Task: estimate the r2SCAN result for CMn6NSn2 [P4/mmm] (remark: metallic, and in good metals electrons carry most of the heat).
Answer: B/G 1.62, longitudinal sound velocity 5.04 km s⁻¹, transverse speed of sound 2.94 km s⁻¹, Debye sound velocity v_D 3.26 km s⁻¹, Debye characteristic temperature 404 K and theoretical minimum κ_L 1.1 W/m-K

Q: What does r2SCAN+U give for LuV2O6 [P-1]?
A: The O 2p orbital occupancy per atom is 4.8 and the DOS-weighted average of E − E_VBM over occupied O 2p states is -3.97 eV.

Task: estimate the r2SCAN result for B6CaMo2 [Immm].
Answer: Mo 4d orbital occupancy per atom 5.1, occupied Mo 4d band center relative to the Fermi level -3.74 eV, B 2p orbital occupancy per atom 2.5 and occupied B 2p band center relative to the Fermi level -4.67 eV

Task: estimate the r2SCAN result for KNdO8S2 [P-1].
Answer: elastic constant C45 3.9 GPa, elastic constant C46 -4.5 GPa and elastic constant C56 -13.5 GPa

Task: estimate the r2SCAN result for RuPS [P21].
Answer: elastic constant C11 359 GPa, elastic constant C12 72.2 GPa, elastic constant C13 87.9 GPa, elastic constant C22 433 GPa, elastic constant C23 72.2 GPa and elastic constant C33 368 GPa

Task: estimate the r2SCAN result for Li2SrNb2O7 [Cmcm].
Answer: formation enthalpy -2.92 eV/atom

Q: What does HSE06 give for BaNiPuS4 [P-1]?
A: The calculated E_g (direct) is 0.76 eV.

Q: What does HSE06 give for Sc4NTe3 [Cmmm]?
A: The magnitude of the largest Sc magnetic moment within atomic spheres is 0.10 μ_B.

Q: What does r2SCAN with spin–orbit coupling give for Ba2ClH3 [P-3m1]?
A: The spin splitting of the valence band is 0.00 meV, the k-linear spin-splitting coefficient of the valence band is 0.00 eV Å, the conduction-electron spin splitting is 0.00 meV and the spin-splitting coefficient α_CB is 0.00 eV Å.

Task: estimate the r2SCAN result for BaCo4La8 [I4/m].
Answer: elastic constant C16 0.6 GPa

Q: What does r2SCAN give for InPt7Si2 [I4/mmm]?
A: The spectral width of the hyperbolic regime is 0.00 eV and the mean imaginary part of the interband dielectric function from 800 to 2500 nm is 41.

Task: estimate the r2SCAN result for Y8As3Se5 [R-3m].
Answer: product of resistivity and electron mean free path along the least favourable axis 21.6 ×10⁻¹⁶ Ω m²